We ran LAK on r2SCAN geometries on a Zn atom (bonded to 4 O at 1.94 to 2.09 Å) in amorphous InGaZnO4 of low density (5.53 g/cm³) (defect-free, quenched sample 3) (remark: such values missed their lab check; a learned potential made the glass) and found that its quadrupole coupling C_Q of ⁶⁷Zn is 21.0 MHz.